First-principles data

SiO2 on Si0.75Ge0.25(001) coherently strained to Si, Si dangling bond (backed by two Si and one Ge, a model of the Pb1 centre) with N in place of the Si near the interface, 1.0 Å into the Si0.75Ge0.25 from interface 1 by HISS (remark: one site in one model; shallow levels aren't counted) → thermodynamically stable charge state for all Fermi levels in the Si0.75Ge0.25 gap 0.00 e